Q: What does r²SCAN give for monoclinic B3Cd4GdO10 (Cm)?
A: The net spin moment is 0.0 Bohr magnetons per atom.

Task: estimate the r2SCAN+U+rVV10 result for HgVBr3 (P-1).
Answer: principal component of the electric field gradient at the vanadium site -7.93 ×10²¹ V/m², η_Q(V) 0.05, absolute value of eQV_zz/h at the vanadium nucleus 9.97 MHz and V NQR frequency ν_NQR (highest line) 2.14 MHz

Q: What does r²SCAN give for trigonal Al2Co2Si (P-3m1)?
A: The ⟨q_Bader⟩(Co) is -1.94 e, the ⟨q_Bader⟩(Al) is 1.90 e and the ⟨q_Bader⟩(Si) is 0.09 e.

Task: estimate the r2SCAN+U+rVV10 result for tetragonal Cs2I5Ti (I4mm).
Answer: absolute value of the spin moment μ_S at the Ti site (SOC included) 0.92 μB

Q: What does r2SCAN+U give for monoclinic AlLa2O6V (P21/c)?
A: The largest sphere-integrated spin magnetisation is 1.48 μB, the splitting between spin-up and spin-down bands averaged over the top 1 eV of filled states is 0.005 eV, the avg. spin splitting (CBM to CBM + 1 eV) is 0.002 eV and the relative energy of the lowest-lying non-altermagnetic spin structure (lowest altermagnet taken as zero) is 2.4 meV per magnetic atom.

Task: estimate the r²SCAN result for NdCu3Fe4O12 (Im-3).
Answer: Néel temperature excluding 4f moments 579 K, molecular-field ordering temperature without the contribution of the 4f moments 806 K, Curie–Weiss temperature excluding 4f moments -838 K, magnon bandwidth 95 meV and max. magnon speed 30 km s⁻¹

Task: estimate the r2SCAN+rVV10 result for monoclinic AuClCs3 (P21/m).
Answer: average volume of cesium atoms by Bader partitioning 53.7 Å3, average volume of gold atoms by Bader partitioning 54.2 Å3 and average volume of chlorine atoms by Bader partitioning 40.2 Å3

Task: estimate the r²SCAN result for KBiCu2S3 (P-1).
Answer: shear modulus G 15.8 GPa, Young's modulus 41.0 GPa, ν 0.30, crystallographic density D_x 4.99 g/cm3, bulk modulus B 33.8 GPa and universal anisotropy 0.54